Computed values

Task: estimate the LC-ωPBE-D3(BJ)/SMD//B3LYP-D4 result for the aqueous cleavage of the Si-O bond of Si(OH)3-OSiH3 (a cluster model of SiO2) by HF2⁻ (4 further explicit waters, etchant at 1 mol/L, associative path) (remark: this method missed its lab check).
Answer: Gibbs energy of the intermediate relative to the separated reactants (adduct, 25 °C) 29.1 kJ/mol

Task: estimate the ωB97M-V/C-PCM//B3LYP-D4 result for the splitting of the Si–F bond in Si(SiH3)3–F (a cluster mimicking Si after halogen-based etching) by molecular water under aqueous conditions (model with 6 extra explicit waters, reacting associatively in pure water) (remark: this method missed its lab check).
Answer: Gibbs energy of the intermediate relative to the separated reactants (adduct, 25 °C) 67.4 kJ/mol

Q: What does ωB97M-V/C-PCM//B3LYP-D4 give for the aqueous cleavage of the Si-O bond of Si(CH3)(OH)2-OSiH3 (a cluster model of a low-k organosilicate) by H3PO4 (6 further explicit waters, etchant at 1 mol/L, associative path) (remark: this method missed its lab check; a structure keeps a stray imaginary mode)?
A: The Gibbs energy of the intermediate relative to the separated reactants (adduct, 25 °C) is 70.4 kJ/mol.

Task: estimate the ωB97M-V/C-PCM//B3LYP-D4 result for the aqueous-phase H2O2/HF oxidation of the Si–Si bond in a SiH(SiH3)F-SiH3 cluster representing silicon (microsolvated by 3 additional waters, 1 M etchant with its components preassociated, oxidation via a stepwise route) (remark: this method missed its lab check).
Answer: Gibbs energy of the intermediate relative to the separated reactants (adduct, 25 °C) 53.7 kJ/mol, Gibbs energy of the second transition state relative to the separated reactants (2 Si-O bonds form, Si-Si breaks and O-O breaks, 25 °C) 91.2 kJ/mol and Gibbs energy of the product complex relative to the separated reactants (25 °C) -508.0 kJ/mol

Task: estimate the PBE0-D3(BJ)/SMD//B3LYP-D4 result for the aqueous-phase oxidation of SiF-Si at its Si-Si bond (corner site, H-passivated Si10 cluster, (111) model) by HO2⁻ (explicit solvation by 3 extra waters, 1 molar etchant, oxidation in more than one elementary step) (remark: this method missed its lab check).
Answer: Gibbs energy of the intermediate relative to the separated reactants (with the bond whole, 25 °C) 10.6 kJ/mol and Gibbs energy of the second transition state relative to the separated reactants (Si-O forms, Si-Si breaks, O-O breaks and H transfer, 25 °C) 34.2 kJ/mol